First-principles data

Within r2SCAN shifted to the HSE06 gap, orthorhombic NaAcTi2O6 [#44] is found to have a refractive index at 589 nm for light polarized along a of 2.32, a b-axis refractive index at 589 nm of 2.33 and a refractive index at 589 nm for light polarized along c of 2.31.
Within HSE, monoclinic C11H9N3O2S [#4] is found to have a theoretical minimum vertical gap between the valence and conduction bands of 1.89 eV and a theoretical fundamental gap including spin–orbit effects of 1.71 eV.
C24H12F8I2N6O2 [P-1] was studied in r2SCAN+SOC, where its spin-orbit-induced spin splitting in the valence band equals 0.00 meV, its valence-band spin-splitting constant equals 0.00 eV Å, its conduction-band spin splitting equals 0.00 meV and its spin-splitting parameter α of the conduction band equals 0.00 eV Å.
Within r²SCAN, monoclinic Y4Fe2InGe4 [#12] is found to have an Y 4d projected DOS at the Fermi level (states/eV per Y atom) of 0.43, a Fe 3d projected DOS at the Fermi level (states/eV per Fe atom) of 0.69, an In 5s projected DOS at the Fermi level (states/eV per In atom) of 0.090, an In 5p projected DOS at the Fermi level (states/eV per In atom) of 0.16, a Ge 4s projected DOS at the Fermi level (states/eV per Ge atom) of 0.011 and a Ge 4p projected DOS at the Fermi level (states/eV per Ge atom) of 0.16.